Calculated properties

- diamond (C), substitutional Mg atom (Mg_C): HSE06 hybrid DFT shortest Mg–C bond length, q = +1 1.86 Å, Mg displacement from the ideal lattice site, charge state +1 0.03 Å, shortest Mg–C bond length, q = 0 1.84 Å, Mg displacement from the ideal lattice site, charge state 0 0.03 Å, shortest Mg–C bond length, q = -1 1.82 Å, Mg displacement from the ideal lattice site, charge state -1 0.01 Å
- aqueous cleavage of the Si-O bond of SiF-O at a corner of the cage Si4O6, whose other corners bear H (a cluster model of SiO2) by water, in neat water with 3 additional explicit waters, associative route: r²SCAN-D4/SMD//B3LYP-D4 (remark: this method missed its lab check; the change with temperature is unreliable) log10 of the per-bond transition state theory rate in s⁻¹ at 80 °C in pure H2O 7.4, log10 of the per-bond transition state theory rate in s⁻¹ at 160 °C in pure H2O 7.0
- OH-terminated amorphous SiO2 (4.1 OH nm⁻²), band of the antisymmetric C-H stretch of CH3 bonded to Si (6 modes per cell) at the reacting site after the step O-H* + SiMe3Cl → O-SiMe3* + HCl, 1.5 nm² per periodic cell: rev-vdW-DF2 (remark: such values missed their lab check in r2SCAN+rVV10; one small patch, and a learned potential made the glass; the product may have lower forms) intensity-weighted band centre (harmonic) 3009 cm^-1
- SiFI_ad → SiI_ad + F_ad on IrSi (011) (Si-terminated, axes b < a < c): optB88-vdW//rev-vdW-DF2 (remark: not checked against measurements; an adsorbate has partly split) ΔE_r (each adsorbed species calculated separately) 0.07 eV
- Zn–O scission by OH⁻(aq) in a cluster model of In, Ga, Zn or Sn oxide such as IGZO or ITO (Zn(OH)(H2O)2–OGa(OH)2(H2O)), 1 M etchant, +3 explicit H2O, hydrolytic cleavage: LC-ωPBE-D3(BJ)/SMD//B3LYP-D4 (remark: this method missed its lab check; the change with temperature is unreliable; the metal has fewer neighbors than in many solids, so may react far more easily than its film; the metal may hold too few waters; ωB97M-V's barriers on metals are below measured ones; forms with a further bridge, which can be much lower, were left out) log10(k_Eyring/s⁻¹) per bond at 80 °C with 1 mol/L etchant 8.6
- reaction CH3CH2CH2CH3* → CH3CH2CH2CH2* + H* on Si-terminated ZrSi2(021) (axes c < a < b): RPBE//rev-vdW-DF2 (remark: the barrier may be too low, as DFT didn't follow the whole path) apparent activation barrier, referenced to the gas-phase reactant 1.82 eV
- the gas-phase dissociation PH2(SiMe3)⁺ → PH2⁺ + SiMe3: ωB97M-V//ωB97X-D3(BJ) (remark: not checked against measurements) 0 K dissociation energy 4.68 eV
- 4H-SiC slab with SiO2-covered polar surfaces, Si atom (bonded to 2 O at 1.64 Å and 2 C at 1.88 to 1.91 Å; bonded to the added C; 1.2 Å into the amorphous SiO2 from the interface at the C face (000-1) of 4H-SiC) at interstitial C (charge 0; 2.2 Å into the amorphous SiO2 from the interface at the C face (000-1) of 4H-SiC) in a stack: HSE06 hybrid DFT (remark: one small model of the interface; atoms move off their sites) silicon partial atomic charge (IAO scheme, ground state) 1.45 e
- Ru(0001) with 4.0×10¹⁴ cm⁻² Cl adsorbed on the terrace, etch step *RuO2 + *Cl → RuO2Cl(g) (the Ru is an adatom, and takes Cl from the terrace), 1.01 nm² slab cell: r²SCAN+rVV10 (remark: not checked against measurements; a higher saddle may lie on the way) activation energy 0.66 eV, activation energy of the reverse reaction, measured from the adsorbed products 0.05 eV
- non-crystalline Al2O3 layer over a non-crystalline InGaZn4O7 underlayer, In atom (bonded to 6 O at 2.15 to 2.49 Å; 3.1 Å from the defect's centre; 0.7 Å into the amorphous InGaZn4O7 from the interface) at an O vacancy with added 2 F (charge 0; 0.9 Å into the amorphous Al2O3 from the interface) in a stack: HSE06 ΔSCF (remark: atoms' shifts narrowly missed their lab check; one small model of the interface) E_B − ⟨E_B⟩ for In 3d (average taken inside the amorphous InGaZn4O7 without the defect) 0.65 eV
- Si(100)-(2×1) fully terminated by H–Si–Si–NH2 dimers, all oriented the same way along the row, reaction N-H* + Zr(NMe2)4 → N-Zr(NMe2)3* + HNMe2 (first ligand exchange), A_cell = 1.18 nm²: RPBE//r²SCAN+rVV10 (remark: not checked against measurements) E(pre-reaction complex) − E(surface) − E(gas-phase reactant) 0.70 eV, E(separated products) − E(separated reactants) 0.19 eV, reaction energy at the best site found, after byproduct desorption and relative to the separated reactants 0.19 eV, E(adsorbed products before desorption) − E(separated reactants) 0.78 eV, energy required to desorb the gaseous product -0.59 eV
- 4H-SiC, N in an interstitial position (N_i), lowest formation energy configuration for each q: DD-r²SCAN (remark: not checked against measurements) Ω_rel for q = +1 with E_F at the valence-band maximum 10.3 Å^3, relaxation volume at charge +1, Fermi level at the bottom of the conduction band 10.8 Å^3, biaxial strain coefficient of the formation energy ((001) plane, tensile strain positive) in charge state +1, Fermi energy at the valence-band maximum -327 meV/%, dE_f/dε for uniaxial stress ∥ [100] (ε > 0 in tension, q = +1, E_F = E_VBM, min. over orientations) -176 meV/%, max. dE_f/dε over orientations (uniaxial stress ∥ [100], tensile ε > 0, q = +1, E_F = E_VBM) -39 meV/%